DFT results

wurtzite gallium(III) nitride, S substituting for N complexed with Cd substituting for Ga (S_N–Cd_Ga), charge 0, Cs symmetry by HSE06 at r2SCAN's lattice => interatomic distance d_S–Ga from the defect S, averaged over 3 adjacent Ga atoms 2.223 angstrom